Mg diffusion along the Σ5(310)[001] symmetric tilt GB in bcc Mo by RPBE (remark: the same calculation in r2SCAN missed its lab check) => migration energy of the Mg–vacancy pair on Mo sites along [001] 2.12 eV, migration energy of the Mg–vacancy pair on Mo sites along [13̄0] 2.26 eV